Formula	System	Functional	Remark	Hirshfeld moment on K [Bohr magnetons]	Total magnetic moment [Bohr magnetons]
K adatom on free-standing graphene with a divacancy having 4 edge C atoms substituted by N	at the transition state for crossing the sheet	r2SCAN+rVV10	the spin state depends on the k-mesh	0.01	1
one K atom on a free-standing octahedral (1T) ZrS₂ monolayer missing one S atom from its upper face	relaxed adsorption configuration, approached from below	r2SCAN+rVV10	the spin state depends on the k-mesh	0.00	1